ScAuSnS4 (Imma) | PET-OMat-S (machine-learned potential) | mean atomic volume: 22 Å3/atom
HHgOF (Pmn21), on the lattice of HCdOF | SCAN0 | theoretical direct band gap: 2.601 eV
orthorhombic potassium metaniobate, shear strain of +3% between the [001] and [100] directions | revPBE0 (remark: doubtful: the cells may differ in a second way, such as a distortion that only some of them made, so their differences needn't come from the stated change) | theoretical direct band gap: 5.379 eV
hafnium tantalum selenide Hf₂TaSe₆ (R3̄, No. 148), (0001)-plane biaxial strain: +1.6% | r2SCAN+D3(BJ) | cell parameter a: 6.419 Å | length of lattice vector c: 18.51 Å | mass per unit volume: 7.632 g/cm^3 | mean nearest-neighbor separation: 2.627 Å | shortest Se–neighbor distance in the first coordination shell: 2.616 Å | d_max from Se to its first coordination shell: 2.668 Å
Ru₅CoAl₄ intermetallic (P4/mmm, No. 123) | BEEF-vdW (remark: doubtful) | mean atomic volume: 13 Å3/atom
PdCoSn intermetallic (P4/nmm, No. 129) | MACE-MPA-0 (machine-learned potential) | second-order elastic constant C11: 87.43 GPa | second-order elastic constant C12: 50.22 GPa | second-order elastic constant C13: 258.9 GPa | second-order elastic constant C33: -160.2 GPa | second-order elastic constant C44: -70.77 GPa
Sn₂Ga₆Cu₃Ca₃Si (C2, No. 5), at a pressure of 6 GPa | r2SCAN | mean atomic volume: 18 Å3/atom
HgZnSeTe (P3m1, No. 156) | BEEF-vdW | theoretical VBM–CBM gap: 0.0 eV
WAu4 (I4/m), -1% uniaxial strain along [100] | PBEsol (remark: doubtful: the average over energy may be far from the value at the Fermi level itself, and can even change the other way) | near-Fermi-level density of states (DOS, window half-width ≈ 0.2 eV): 0.960 states/eV per atom
indium aluminum nitride InAl₅N₆ (P3m1, No. 156), (0001)-plane biaxial strain: -2% | r2SCAN | theoretical VBM–CBM gap: 1.6 eV
carbon dioxide-III | r2SCAN | hole eff. mass (directional harmonic avg.): 3.171 m_e
MgAu₅Zn₂ intermetallic (I4/mmm, No. 139) | PBEsol | heat of formation: -0.3 eV per atom
TiPdNi₄ intermetallic (F4̄3m, No. 216), +2.4% [001] uniaxial strain | PBEsol | theoretical VBM–CBM gap: 0.0 eV
Al₂Ga₂PSb₃ (P1, No. 1), P1 chemical order, 50% hetero-pairs | PET-OMAD-S+D3(BJ) (machine-learned potential) | energy relative to the C2 ordering: -0.079 meV per atom
MnN (I4/mmm), +1% biaxial strain in the (001) plane | TM | net magnetization: 0.0 Bohr magnetons per atom
V₃Pt₄ intermetallic (I4/mmm, No. 139) | PET-OMAD-S (machine-learned potential) | minimum optical phonon frequency ω_min at the Γ point (imaginary modes negative): 65.55 1/cm